{"formula": "SrCuCrS₃", "sg": "P2₁/m", "case": "spins up-up-down-down", "xc": "HSE", "remark": "doubtful: the k-mesh, or the interpolation on it, may be too coarse", "energy relative to the ferromagnetically initialized state [meV per Cr atom]": 64.63}
{"formula": "Sc2CrAuC", "sg": "Cmmm", "case": "spins 120° spiral", "xc": "GGA-PBEsol", "remark": "doubtful", "energy relative to the ferromagnetically initialized state [meV per Cr atom]": 18.23}
{"formula": "Pd₂CrTe₄", "sg": "C2/m", "case": "spins up-down-up-down", "xc": "r²SCAN", "remark": "doubtful", "energy relative to the ferromagnetically initialized state [meV per Cr atom]": -11.71}
{"formula": "Zr₂Ti₂CrN₅", "sg": "Cm", "case": "spins up-up-down", "xc": "WC", "remark": "doubtful: it includes the strain energy of another functional's geometry", "energy relative to the ferromagnetically initialized state [meV per Cr atom]": 108.5}
{"formula": "CrWN₂", "sg": "R3m", "case": "spins 120° spiral", "xc": "DFT-LDA", "remark": "doubtful: it includes the strain energy of another functional's geometry", "energy relative to the ferromagnetically initialized state [meV per Cr atom]": -66.56}
{"formula": "CrTe₂", "sg": "C2/m", "case": "spins up-up-down", "xc": "r2SCAN+SOC", "remark": "doubtful", "energy relative to the ferromagnetically initialized state [meV per Cr atom]": 54.99}
{"formula": "Ag₂CrO₂", "sg": "P3̄m1", "case": "spins up-up-down", "xc": "GGA-PBEsol", "remark": "doubtful", "energy relative to the ferromagnetically initialized state [meV per Cr atom]": 18.89}
{"formula": "CrRh₃", "sg": "Pm3̄m", "case": "spins tetrahedral", "xc": "GGA-PBEsol", "remark": "doubtful", "energy relative to the ferromagnetically initialized state [meV per Cr atom]": 122.7}
{"formula": "CrNi₃Al₂", "sg": "Cmmm", "case": "spins up-up-down", "xc": "DFT-LDA", "remark": "doubtful", "energy relative to the ferromagnetically initialized state [meV per Cr atom]": 84.83}
{"formula": "CrPSiO", "sg": "Pmc2₁", "case": "spins up-down-up-down", "xc": "GGA-PBEsol", "remark": "doubtful", "energy relative to the ferromagnetically initialized state [meV per Cr atom]": -209.1}
{"formula": "CrNi₃Te₄", "sg": "R3m", "case": "spins 120° spiral", "xc": "AM05", "remark": "doubtful: it includes the strain energy of another functional's geometry", "energy relative to the ferromagnetically initialized state [meV per Cr atom]": 17.34}
{"formula": "MgCrF5", "sg": "C2/c", "case": "spins up-up-down-down", "xc": "r²SCAN", "remark": "doubtful: differences from other cells or methods may come from unequal k-meshes, smearings or other settings", "energy relative to the ferromagnetically initialized state [meV per Cr atom]": 22.57}
{"formula": "K2NiF4-type Sr₂CrO₄", "case": "spins up-up-down", "xc": "BLYP", "remark": "doubtful: it includes the strain energy of another functional's geometry", "energy relative to the ferromagnetically initialized state [meV per Cr atom]": 45.70}
{"formula": "Cr₃Zn₃O₈", "sg": "R3̄m", "case": "spins up-up-down", "xc": "DFT-LDA", "remark": "doubtful: the smearing may have much effect on the result", "energy relative to the ferromagnetically initialized state [meV per Cr atom]": 15.28}
{"formula": "Ta₄Cr₃C₇", "sg": "R3", "case": "spins 120° order", "xc": "DFT-LDA", "remark": "doubtful", "energy relative to the ferromagnetically initialized state [meV per Cr atom]": -0.031}
{"formula": "CoCrRhSe₄", "sg": "Cm", "case": "spins up-up-down", "xc": "MS-B86bl", "remark": "doubtful", "energy relative to the ferromagnetically initialized state [meV per Cr atom]": -93.96}